Computed values

HSE06 predicts that ordered Mg0.5Cd0.5Te (space group R3m) has a calculated lowest direct bandgap of 2.162 eV.